First-principles data

Cs<sub>2</sub>AgCoI<sub>5</sub>Cl in Cm by HSE06 → formation energy -0.97 eV per atom
Mo2IrCo in P4/mmm by r2SCAN → formation energy -0.04 eV per atom
Y<sub>3</sub>Cu<sub>4</sub>Si<sub>2</sub> in C2/m by PET-OMat-S (machine-learned potential) → formation energy -0.52 eV per atom
ordered Mg<sub>0.625</sub>Zn<sub>0.375</sub>O in Pm by MS0 (remark: doubtful: it includes the strain energy of another functional's geometry) → formation energy -2.33 eV per atom
Mn<sub>3</sub>CuO<sub>4</sub> in Fmmm by HSE06 → formation energy -1.32 eV per atom
H<sub>6</sub>SeSBr<sub>2</sub> in R3m by RPA@r2SCAN → formation energy -0.19 eV per atom
Mo<sub>2</sub>S<sub>2</sub>SeTe in Cm, sheet, 1 layer by r2SCAN+D3(BJ) → formation energy -0.69 eV per atom
TiCo2Al3 in P4/mmm by PBEsol → formation energy -0.54 eV per atom
YVSe<sub>4</sub> in I4<sub>1</sub>/a by TM → formation energy -0.95 eV per atom
BaCa<sub>2</sub>Au<sub>2</sub> in Cmc2<sub>1</sub> by PET-MAD-S 1.6 (machine-learned potential) → formation energy -0.68 eV per atom
MnFe<sub>2</sub>PdNi<sub>2</sub> in P4/mmm by r2SCAN+rVV10 → formation energy -0.14 eV per atom
La<sub>5</sub>Zn<sub>4</sub>Al in P4/mmm by PET-OMat-S (machine-learned potential) → formation energy -0.33 eV per atom
In6Al2Sb3P3As2 in Cm by vdW-DF3-opt2 (remark: doubtful: it includes the strain energy of another functional's geometry) → formation energy -0.16 eV per atom
ordered Hf<sub>0.5</sub>Zr<sub>0.5</sub>Ag in P4mm by r2SCAN → formation energy -0.12 eV per atom
MgB<sub>2</sub>GeO<sub>6</sub> in R-3 by LDA (remark: doubtful: it includes the strain energy of another functional's geometry) → formation energy -2.63 eV per atom
Ba<sub>2</sub>SrZn<sub>3</sub>O<sub>6</sub> in C2 by r2SCAN → formation energy -2.27 eV per atom
SrY<sub>2</sub>O<sub>4</sub> in Cmcm by MACE-MPA-0+D3(BJ) (machine-learned potential) → formation energy -3.55 eV per atom
Zr<sub>3</sub>TaTe<sub>8</sub> in R-3m by rVV10 → formation energy -0.67 eV per atom
Y<sub>2</sub>Pt<sub>2</sub>In in P4/mbm by r2SCAN → formation energy -1.21 eV per atom
Mg<sub>2</sub>AlNb<sub>6</sub>C<sub>3</sub> in Cm by vdW-DF3-opt2 → formation energy -0.41 eV per atom
Pd<sub>4</sub>Te in P-42<sub>1</sub>c by HSE06 (remark: doubtful: it includes the strain energy of another functional's geometry) → formation energy -0.40 eV per atom
Mo<sub>3</sub>S<sub>5</sub>Te in Cm by r2SCAN-L (remark: doubtful: it includes the strain energy of another functional's geometry) → formation energy -0.84 eV per atom
InGa<sub>4</sub>BP<sub>6</sub> in Cm by LAK (remark: doubtful: it includes the strain energy of another functional's geometry) → formation energy -0.36 eV per atom
CsRb<sub>2</sub>MgBr<sub>5</sub> in Immm by HSE06 → formation energy -1.87 eV per atom